Computed values

[PET-MAD-S 1.6 (machine-learned potential)] HgBi2 (space group P-3m1), (10-10) surface, 11.7 Å film: surface energy per unit area = 0.48 J/m^2
[HSE06] SrWO4 (space group P2/c), (010) surface, 11.6 Å film (remark: doubtful: it includes the strain energy of another functional's geometry): surface energy per unit area = 0.38 J/m^2
[r2SCAN] Sc5NO5 (100) surface (space group C2/m), film thickness 4.7 Å: surface energy per unit area = 2.71 J/m^2
[MACE-MPA-0 (machine-learned potential)] Zn2TaN3 (100) surface (space group Cmc21), film thickness 14.6 Å: surface energy per unit area = 0.90 J/m^2
[PET-MAD-S 1.6 (machine-learned potential)] Ra2Sn (space group Fm-3m), (111) surface, 14.7 Å film: surface energy per unit area = 0.27 J/m^2
[r2SCAN] ordered K2Mg0.5Cd0.5Sn (11-20) surface (space group P-6m2), film thickness 10.4 Å: surface energy per unit area = 0.34 J/m^2
[r2SCAN] KTlAu2Te2 (11-20) surface (space group P-3m1), film thickness 9.3 Å: surface energy per unit area = 0.24 J/m^2
[HSE06] ZrPtGe (space group Pnma), (001) surface, 3.8 Å film (remark: doubtful: it includes the strain energy of another functional's geometry): surface energy per unit area = 2.11 J/m^2
[r²SCAN+SOC] Nb3Pd2 (101) surface (space group I4/mmm), film thickness 11.0 Å (remark: doubtful: it includes the strain energy of another functional's geometry): surface energy per unit area = 2.41 J/m^2
[PET-OMat-S (machine-learned potential)] Ti3CuGa3 (001) surface (space group C2/m), film thickness 13.4 Å: surface energy per unit area = 1.55 J/m^2
[r2SCAN] HfGeO4 (space group P-421m), (100) surface, 6.9 Å film: surface energy per unit area = 1.22 J/m^2
[HISS] TiV2C2 (010) surface (space group Immm), film thickness 6.0 Å (remark: doubtful: it includes the strain energy of another functional's geometry): surface energy per unit area = 2.48 J/m^2